DFT results

We ran optB88-vdW//rev-vdW-DF2 on hfac(ads) + O(ads) → CF3C(O)CC(CF3)O(ads) + OH(ads) on Ir(100) (hfac: hexafluoroacetylacetonate) (remark: not checked against measurements) and found that its energy change of the surface reaction, each species adsorbed on its own is -0.12 eV.
When aqueous [Ga(C2H3O2)3(H2O)3] (octahedral, singlet, ligand bound by 3 carboxyl O; ligand, in any protonation state: acetate) is calculated with B3LYP-D4/C-PCM with 12 explicit outer waters, the average Ga–O(carboxyl) bond length is 1.996 Å, the ⟨r(Ga–OH2)⟩ is 2.002 Å, the number of hydrogen bonds accepted from the solute by outer-shell water molecules is 3 and the number of H-bonds accepted from outer-shell waters is 5.
When an O atom (bonded to 1 Ga and 2 Zn; 3.01 Å from the defect) at interstitial H (charge -1; as a hydroxyl; nearest metals Zn at 2.4 Å, Zn at 2.5 Å, Zn at 2.6 Å, Zn at 2.6 Å and Ga at 3.2 Å) in amorphous gallium zinc oxide with an atomic Ga:Zn ratio of 1:2 is calculated with r²SCAN (remark: not checked against measurements; a learned potential made the glass; metals trap two of the electrons, and in HSE06 such forms are almost never as stable as charge +1; includes a lasting rearrangement of the glass; without the cell's charged background, about 0.2 eV higher per unit of positive charge; with the core hole its sign may differ), the initial-state ΔBE(O 1s) vs. the O mean in the defect-free film is -0.44 eV and the O 1s binding energy shift without final-state effects, relative to the same atom in the absence of the defect is -0.13 eV.
When the reaction O(surface) + 2 HF(g) → 2 F(surface) + H2O(g) on F-substituted TiO2-terminated tetragonal SrTiO3(001), initially bare, with 0.8 O per nm² each swapped for 2 F (periodic surface cell, 1.21 nm² in area) is calculated with rev-vdW-DF2//r2SCAN+rVV10 (remark: not checked against measurements), the average ΔE of reaction over the coverage range from zero to the present coverage is -2.35 eV.